Compound & Space group & Case & Method & Remark & Result \\
\hline
non-crystalline In–Ga–Zn oxide with [In]:[Ga]:[Zn] = 3:2:1 & - & In atom (neighbours O at 2.08, 2.14, 2.22 and 2.33 Å; H at 1.76 Å; nearest metal Ga at 2.88 Å; 1.76 Å from the defect) at interstitial H (charge -1; as H on metal; nearest metals In at 1.8 Å, In at 2.2 Å, Ga at 3.0 Å, Zn at 3.6 Å and In at 3.7 Å) & HSE06 ΔSCF on r²SCAN geometries & not checked against measurements; a learned potential made the glass; usually not the lowest form at this charge; includes a lasting rearrangement of the glass; without the cell's charged background, about 0.2 eV higher per unit of positive charge & E_B(In 3d) − ⟨E_B(In 3d, defect-free film)⟩ 0.37 eV \\
Cl impurity at the bcc W Σ5 (310)[001] symmetric tilt GB & - & on W sites, solute coverage 3.15 atoms/nm² & r²SCAN & the solute changed the boundary's structure & minimum Cl–W separation 2.35 Å; net Bader charge of the Cl solute atom -0.80 e; expansion normal to the boundary relative to the clean boundary 0.06 Å \\
bare TiC(100) & - & ordered monolayer of the amine C8H19N (R-NH2 → RNH2*, R = octyl) & r²SCAN+rVV10 on rev-vdW-DF2 geometries & this kind of calculation missed its lab check & optimal packing density among 3.57, 4.29 and 5.36 (lowest energy per molecule) 3.57 molecules/nm² \\
bilayer of GaSe-type GaInS2 (S-In-Ga-S from the bottom) on HfSe2 sliding from AbC AbbA to AbC BccB stacking & - & stacking order: bottom → top, anions: uppercase, in-plane lattices: strained to match & LDA & not checked against measurements; the LDA lacks long-range dispersion & interlayer binding energy (in AbC AbbA stacking) 11.48 meV/Å² \\
first intermediate in the aqueous cleavage of the Ti-O bond of Ti(OH)3-OSi(OH)3 (a cluster model of a silicate of Ti) by F⁻ & - & 3 further explicit waters, etchant at 1 mol/L, a path on which the metal first binds the new group; at this point: with the bond whole and a new group other than water on the metal & B3LYP-D4/C-PCM & - & angle subtended at the central atom by the added group and the leaving group 180 ° \\
AlTiN2 & I41/amd & P_i defect, preferred site, P chemical potential from P2(g) & RPBE on rescaled r²SCAN geometries & not checked against measurements; the small cell strains the interstitial, raising its energy & dissolution energy neglecting zero-point vibrations 6.27 eV; solution energy with zero-point vibrational energy (ZPVE) evaluated at the r2SCAN level 6.33 eV \\
TiAl & P4/mmm & free-standing 3.05 nm thick (001) film, indices of the four-atom cell, 15 atomic layers, both faces Al-terminated, 300 K, current along [1-10], by projection on atomic spheres & r²SCAN & - & percentage of ballistic conductance due to states more than 75% localized within 5 Å of the surface 4 % \\
amorphous In-Ga-Zn oxide (In:Ga:Zn = 1:2:1) & - & In atom (bonded to 6 O; 2.74 Å from the defect) at interstitial H (charge -1; as a hydroxyl; nearest metals In at 2.5 Å, Zn at 2.6 Å, In at 2.7 Å, In at 2.7 Å and Zn at 2.8 Å) & r²SCAN & such values missed their lab check, which had only other elements; a learned potential made the glass; it may ionize in a larger cell; metals trap two of the electrons, and in HSE06 such forms are almost never as stable as charge +1; includes a lasting rearrangement of the glass & nuclear quadrupole interaction constant C_Q(¹¹⁵In) 94 MHz; EFG asymmetry parameter η 0.82 \\
solute Cl atom at the coincidence boundary between the (0001) faces of Ru and Ti & - & occupying the Ru lattice site 0.5 Å from the boundary plane, 1.01 nm² of interface per impurity atom, 16:13 surface cell coincidence, in-plane misorientation 13.9°, Ti slab strained by 2.2% and 2.2% & r²SCAN & not checked against measurements; an idealized interface, with no sites tried inside the Ti; a lower structure may exist; a lower, rearranged form isn't counted & solute segregation energy, referenced to a substitutional site in bulk Ru (negative values favour segregation) -1.85 eV \\
amorphous In-Ga-Zn oxide (In:Ga:Zn = 5:1:3) & - & O atom (bonded to 3 In and 1 Ga; 3.95 Å from the defect) at interstitial H (charge +1; as a hydroxyl; nearest metals In at 2.5 Å, In at 2.6 Å, Zn at 2.6 Å, In at 2.7 Å and Zn at 2.7 Å) & r²SCAN & such values missed their lab check; a learned potential made the glass & ¹⁷O C_Q 1.25 MHz; EFG asymmetry parameter η 0.51 \\
polar orthorhombic (Pca21) ZrO2 with La on 6.25% of the cation sites and Ta on 6.25% of the cation sites & - & (001) film at +2% biaxial strain, one quasi-random Zr28La2Ta2O64 cell, uniform polarization reversal through the tetragonal structure & r²SCAN+rVV10 & the tetragonal structure is distorted & average anion displacement relative to the cations 0.494 Å; path-averaged effective charge of an anion -1.88 e \\
monoclinic ZrO2 & P21/c & Sc_Zr–Ge_Zr pair, charge 0, spin 1/2, about C1 symmetry, nucleus: Sc with 6 O at 2.05 to 2.28 Å, part of the defect, 2.85 Å from the atom with the most spin & HSE & transition-metal guests' couplings missed their lab check; a lower, rearranged state exists & smallest-magnitude principal value of the ⁴⁵Sc hyperfine tensor -0.56 MHz; eigenvalue of the hyperfine matrix A(⁴⁵Sc) with the middle absolute value -0.71 MHz; principal ⁴⁵Sc hyperfine coupling constant (largest in magnitude) 3.50 MHz; ⁴⁵Sc contact hyperfine coupling due to core spin polarization -0.08 MHz \\
isolated Pt adatom on Al(111) under 1.5% biaxial compressive strain & - & - & RPBE & not checked against measurements & ΔE_hop, easy direction 0.103 eV; activation barrier for atomic exchange between the adatom and the surface layer 0.502 eV \\
Al3Nb & I4/mmm & V_Nb–He complex & RPBE on rescaled r²SCAN geometries & not checked against measurements & log10 of the vacancy concentration per host atom required to trap 50% of the He at 100 °C -38.2; log10 of the vacancy concentration per host atom required to trap 50% of the He at 400 °C -21.5; log10 of the vacancy concentration per host atom required to trap 50% of the He at 800 °C -13.7 \\
gas-phase dissociative ionization e⁻ + Y(NH2)(OEt)2 → Y(NH2)(OEt)⁺ + OEt + 2 e⁻ & - & - & PBE0-D3(BJ)//ωB97X-D3(BJ) & not checked against measurements; a structure keeps a stray imaginary mode & thermodynamic threshold (T = 0 K) 9.96 eV \\
N-terminated ε-TaN(10-11) slab with O in a subsurface interstitial position & - & weakest-bound O at 9.5 atoms/nm² (8/cell), most stable subsurface site at depth ≤ 2.15 Å, others still adsorbed & rev-vdW-DF2 & this method missed its lab check on pure metals; the layer reconstructs the surface, and other reconstructions may be lower; a whole plane shifted sideways, so it may depend on the slab's size; reference state: metastable, as a structure with a displaced host atom lies lower & ΔE vs. O(ads) -0.07 eV \\
a-GaZnO (Ga:Zn = 1:1) & - & O atom (bonded to 1 Ga and 2 Zn; 3.71 Å from the defect) at interstitial H (charge -1; as H on metal; nearest metals Zn at 1.7 Å, Zn at 1.7 Å, Zn at 3.2 Å, Ga at 3.3 Å and Ga at 3.3 Å) & LAK on r²SCAN geometries & such values missed their lab check; a learned potential made the glass; usually not the lowest form at this charge & ¹⁷O C_Q 5.32 MHz \\
gaseous ZnMe(CH2tBu) & - & name: methyl(neopentyl)zinc & binary-encounter-Bethe (BEB) theory on G0W0 levels//ωB97X-D3(BJ) & this method missed its lab check & maximum total electron ionization cross section σ_max 21.1 Å² \\
Si dangling bond (backed by one Ge, one O and one Si) with added H near the interface of SiO2 on Si0.5Ge0.5(001) strained to Si & - & 0.7 Å deep in Si0.5Ge0.5, measured from interface 2 & HISS & one site in one model; shallow levels aren't counted; a lower structure may be missing & charge state stable throughout the band gap of Si0.5Ge0.5 0.00 e \\
NiSi(010) (clean surface, Pnma indexing, b = shortest axis) & - & C atom (bonded to O and Cr; one of 5 alike) of intact adsorbed Cr(CO)6, adsorbed at a surface density of 0.89 × 10¹⁴ per cm² & RPBE ΔSCF on r²SCAN+rVV10 geometries & not checked against measurements; the thin slab distorts; the surface is metastable, as it has a lower form; at best metastable, as a reacted form is lower; a charge-transfer final state, so the main line may lie higher & C 1s CLS with the bare substrate's work function added, vs. gaseous Cr(CO)6 (C site bonded to O and Cr) -2.78 eV \\
beta-Si3N4 & - & Si_N–Mg_Si pair, charge-state-specific ground-state geometry & r²SCAN & not checked against measurements & relaxation volume of the defect with charge +1, electron chemical potential at the VBM 3.1 Å^3; ΔV_rel (q = +1, E_F = E_C) 5.4 Å^3; slope of defect formation energy vs. (001) biaxial tensile strain, charge state +1, Fermi level at VBM -203 meV/%; rate of change of the formation energy with uniaxial-stress tensile strain along [100], q = +1, Fermi energy at the valence band edge, lowest value over orientations -111 meV/%; formation energy change per unit tensile strain under [100] uniaxial stress, highest value over orientations, q = +1, E_F at the valence band maximum -9 meV/% \\
ordered Mg0.5Zn0.5Se & P-4m2 & Ni_Zn defect, ordered alloy & HSE & - & distance between Ni and its nearest neighbor Se in the 0 charge state 2.43 Å; Δr(Ni) from the lattice site, q = 0 0.13 Å; distance between Ni and its nearest neighbor Se in the -1 charge state 2.43 Å; Δr(Ni) from the lattice site, q = -1 0.07 Å \\
SiHCl3 adsorbed on the Rh (100) facet & - & - & rev-vdW-DF2 & some starts fell apart, so it may be short-lived & ΔZPVE on adsorption 0 eV; adsorbate net charge from Bader charge analysis 0.03 e; adsorbate-induced work function change, one adsorbate per 1.16 nm² -0.97 eV; wavenumber of the stiffest harmonic adsorbate mode 2228 cm⁻¹ \\
WO3 & P21/c & Se_O defect, occupying 4e with 2 W neighbours at an average 1.97 Å & DD-RSH-CAM & this charge state isn't settled & distance between Se and its nearest neighbor O in the +6 charge state 1.72 Å; Δr(Se) from the lattice site, q = +6 2.04 Å; distance between Se and its nearest neighbor O in the +4 charge state 1.77 Å; Δr(Se) from the lattice site, q = +4 1.64 Å; distance between Se and its nearest neighbor O in the +2 charge state 1.81 Å; Δr(Se) from the lattice site, q = +2 1.22 Å \\